Q: What does r²SCAN give for TaFeSi (P21/m)?
A: The net moment is 0.0 μB per atom.

Q: What does r²SCAN+U give for MnTaO5 (Pnma, no. 62)?
A: The net moment is 0.0 μB per atom.

Q: What does r²SCAN give for EuGa2O(BO3)2 (C2)?
A: The net moment is 0.6 μB per atom.

Q: What does r²SCAN give for Gd3Si6N11 (P4bm, no. 100)?
A: The net moment is 0.3 μB per atom.

Q: What does r²SCAN+U give for K2FeP2O7 (P-42_1m, no. 113)?
A: The net moment is 0.0 μB per atom.

Q: What does r²SCAN give for VCo2Pt (P4/mmm, no. 123)?
A: The net moment is 0.2 μB per atom.

Task: estimate the r²SCAN+U result for Cs2NpO2F4 (C2/m).
Answer: net moment 0.1 μB per atom

Task: estimate the r²SCAN+rVV10 result for K3Ac3PuSe8 (R-3m).
Answer: net moment 0.0 μB per atom

Q: What does r²SCAN give for V3Fe2Ru2 (R-3m, no. 166)?
A: The net moment is 0.4 μB per atom.

Q: What does r²SCAN+U give for Cs2CrIF6 (I4/mmm, no. 139)?
A: The net moment is 0.3 μB per atom.

Task: estimate the r²SCAN+U+rVV10 result for MnGa2Br4Cl4 (C2/m, no. 12).
Answer: net moment 0.0 μB per atom

Q: What does r²SCAN+U give for Sr2VMoO6 (P2/m, no. 10)?
A: The net moment is 0.0 μB per atom.

Q: What does r²SCAN+rVV10 give for Ba2Cu2PaSe5 (C2/m, no. 12)?
A: The net moment is 0.0 μB per atom.

Task: estimate the r²SCAN result for Cr2GeVSe6 (R3, no. 146).
Answer: net moment 0.8 μB per atom

Task: estimate the r²SCAN result for ordered Hf1.5Zr0.5Co (Pmc2_1, no. 26).
Answer: net moment 0.0 μB per atom

Q: What does r²SCAN+rVV10 give for Na2PuCuSb2 (Pmc21)?
A: The net moment is 0.0 μB per atom.

Task: estimate the r²SCAN result for Ac3PdO6 (P-1, no. 2).
Answer: net moment 0.0 μB per atom

Q: What does r²SCAN give for MnRhIrPt (Pmmm, no. 47)?
A: The net moment is 0.0 μB per atom.

Q: What does r²SCAN+rVV10 give for K3Pa2NpSe6 (C2/m, no. 12)?
A: The net moment is 0.0 μB per atom.

Q: What does r²SCAN give for Fe2Pd8Zn (C2/m, no. 12)?
A: The net moment is 0.8 μB per atom.

Task: estimate the r²SCAN result for CoMnGaSe4 (P4122).
Answer: net moment 0.7 μB per atom

Q: What does r²SCAN give for KMnCrSe3 (P2_1/m, no. 11)?
A: The net moment is 0.0 μB per atom.

Task: estimate the r²SCAN+U result for SrMn2CrF8 (Cmmm, no. 65).
Answer: net moment 0.0 μB per atom

Task: estimate the r²SCAN+U+rVV10 result for nickel trifluoride (C2/m, no. 12).
Answer: net moment 0.0 μB per atom